Simulation summary

crystal	space group	case	method	result
ZnCd₄S₃Se₂	Imm2, No. 44	-	DFT (LDA)	v_t (polycrystal) 1.955 km/s; Debye temperature Θ_D from the average sound velocity 226.3 K
InScY₂N₄	R3m, No. 160	neutral Y-site vacancy (site 1 of 2), 32-atom host supercell, chemical potentials taken from the elemental phases	PET-OMat-S (machine-learned potential)	ΔE_f 8.16 eV